rev-vdW-DF2//r²SCAN+rVV10 gives the etch step (*Ge)SiBr3 + Br(g) → *Ge• + SiBr4(g) (Br• breaking the last Si-Ge back bond, from the Si side) on Ge(111), with one H on each top Ge atom (1.25 nm² cell) (remark: not checked against measurements; its electronic state is in doubt; without the halogen atom's spin-orbit coupling) an E_rxn, isolated reactants to isolated products of -1.35 eV and a reaction energy before product desorption, relative to the separated reactants of -1.66 eV. r²SCAN+rVV10 predicts that Ge,Sn co-doped antipolar orthorhombic Pbca ZrO2 with 6.25% Ge and 6.25% Sn on the cation sites (stress-free, one quasi-random Zr28Ge2Sn2O64 cell) (remark: not checked against measurements) has a total energy difference with respect to the polar Pca2_1 polymorph of 22.3 meV per formula unit. HSE06 on r²SCAN geometries predicts that an O atom (bonded to 2 In and 2 Zn; 3.44 Å from the defect) at interstitial H (charge -1; as a hydroxyl; nearest metals In at 2.5 Å, In at 2.6 Å, In at 2.8 Å, In at 2.9 Å and In at 3.3 Å) in a-InZnO (In:Zn = 1:2) (remark: such values missed their lab check; a learned potential made the glass; metals trap two of the electrons, and in HSE06 such forms are almost never as stable as charge +1; includes a lasting rearrangement of the glass) has a C_Q(¹⁷O) of 2.98 MHz. PBEsol on r²SCAN+rVV10 geometries predicts that an isolated slab with 6 metal-atom layers built from bulk ferroelectric Pca21 ZrO2 in the (010) orientation (polar axis c, 2×1 cell, bare, doped with 2 La for Zr and 1 O vacancy per 54 Å² cell, dopants in the outermost cation layer) (remark: the same calculation in r2SCAN+rVV10 missed its lab check; includes a lasting rearrangement of the host; the doped film is only metastable with the dopants in the middle) has a segregation energy relative to the film center (negative if favorable) of -0.404 eV per La. ωB97M-V/SMD//B3LYP-D4 predicts that the first intermediate in the aqueous cleavage of the Si-N bond of Si(OH)F2-NHSiH3 (a cluster model of silicon nitride) by HF2⁻ with NH4⁺ (3 further explicit waters, etchant at 1 mol/L, its parts already together, associative path; at this point: adduct) has a Wiberg bond index (WBI) for the Si-N bond to the departing group of 0.72, an IAO partial charge of the central Si of 1.95 e and an IAO atomic charge on the departing N atom of -1.18 e. r²SCAN with HSE06 band edges gives copper on the aluminum site (Cu_Al) in ordered Ga0.875Al0.125As (No. 216) (an ordered alloy, with the pure elements as reservoirs) (remark: not checked against measurements) a midgap formation energy of 2.01 eV and a ground-state defect charge for E_F − E_V = E_g/2 of -2 e. RPBE on PBEsol geometries predicts that Re on Al's site at the 1/2⟨110⟩ 60° dislocation in Al (Fm-3m) (Burgers vector 1/2⟨110⟩, line along ⟨110⟩, glide plane (111), one defect per 8.5 Å of line) (remark: the same calculation in r2SCAN missed its lab check) has a segregation energy to the dislocation, sign chosen so that positive means attraction of 0.14 eV. DFT (r2SCAN) predicts that an In atom (neighbours O at 2.09, 2.12, 2.17 and 2.25 Å; H at 1.79 Å; nearest metal Ga at 2.90 Å; 1.79 Å from the defect) at an O vacancy holding one H (charge -1; as H on metal; the missing O was bonded to 1 In, 2 Ga and 1 Zn; nearest metals Ga at 1.6 Å, Ga at 1.6 Å, Zn at 2.1 Å, In at 2.1 Å and In at 3.7 Å) in amorphous In-Ga-Zn oxide (In:Ga:Zn = 2:1:1) (remark: such values missed their lab check, which had only other elements; a learned potential made the glass; it may ionize in a larger cell; metals trap two of the electrons, and in HSE06 such forms are almost never as stable as charge +1) has a ¹¹⁵In NMR quadrupolar coupling parameter C_Q of -244 MHz and an asymmetry η_Q of the quadrupole coupling tensor of 0.88.